{"formula": "W monomer on Cu(111) with a quarter of the first-layer atoms replaced by Ag", "xc": "r2SCAN+rVV10", "remark": "the added element's arrangement is assumed", "shortest distance to an Cu atom at the most stable adsorption site [angstrom]": 2.51, "height above the topmost atom of the clean surface at the most stable adsorption site [angstrom]": 1.56, "atoms-in-molecules (AIM) charge at the lowest-energy site [e]": 0.27, "adatom local spin magnetic moment, magnitude, by Hirshfeld analysis at the energetically most favourable site [Bohr magnetons]": 3.64}